Task: estimate the TASK on r²SCAN geometries result for Bi-doped Si₃Ge (P-4m2, 1.56% of Ge sites substituted, 1.9×10²⁰ cm⁻³) (long-range-ordered alloy, regularly spaced neutral dopants, constrained to the pristine r2SCAN cell, no SO coupling) (remark: the same calculation in HSE06 missed its lab check).
Answer: electron effective mass from the plasma frequency (undoped host, rigid bands, same n) 0.446 mₑ and unscreened plasmon energy of the undoped host at matched electron density in the rigid-band approximation (RBA) 0.763 eV

Q: What does LAK on r²SCAN+rVV10 geometries give for 2H-MoTe2 (P63/mmc) with Br on 1.56% of the Te sites (4.1×10²⁰ cm⁻³) (bulk layered crystal, periodic array of neutral dopants, at the undoped r2SCAN+rVV10 lattice, site symmetry 3m, no spin-orbit coupling) (remark: the same calculation in HSE06 missed its lab check; another form is close in energy, and other methods may prefer it)?
A: The electron effective mass from the plasma frequency (undoped host, rigid bands, same n) is 0.581 mₑ and the unscreened plasmon energy of the undoped host at matched electron density in the rigid-band approximation (RBA) is 0.981 eV.

Task: estimate the DFT (r2SCAN) result for Ge-substituted cubic BN (F-43m) ([Ge] = 1.3×10²¹ cm⁻³, 1.56% of B sites) (without spin-orbit coupling, periodic arrangement of neutral dopant atoms, undoped bulk r2SCAN cell dimensions) (remark: the same calculation in HSE06 missed its lab check).
Answer: electron effective mass from the plasma frequency (undoped host, rigid bands, same n) 0.417 mₑ and unscreened plasmon energy of the undoped host at matched electron density in the rigid-band approximation (RBA) 2.10 eV

Q: What does LAK on r²SCAN+rVV10 geometries give for 2H-MoSe2 (P63/mmc) with Ti on 4.17% of the Mo sites (6.7×10²⁰ cm⁻³) (bulk layered crystal, periodic array of neutral dopants, at the undoped r2SCAN+rVV10 lattice, no spin-orbit coupling) (remark: the same calculation in HSE06 missed its lab check)?
A: The plasma effective mass of holes (undoped host, rigid bands, same carrier density) is 0.990 mₑ and the unscreened plasmon energy of the undoped host at matched hole density in the rigid-band approximation (RBA) is 1.37 eV.

Q: What does TASK on r²SCAN geometries give for Zn-doped GaAlAs₂ (P-4m2, 3.12% of Ga sites substituted, 3.4×10²⁰ cm⁻³) (long-range-ordered alloy, regularly spaced neutral dopants, constrained to the pristine r2SCAN cell, no SO coupling) (remark: the same calculation in HSE06 missed its lab check)?
A: The plasma effective mass of holes (undoped host, rigid bands, same carrier density) is 0.464 mₑ and the unscreened plasmon energy of the undoped host at matched hole density in the rigid-band approximation (RBA) is 1.01 eV.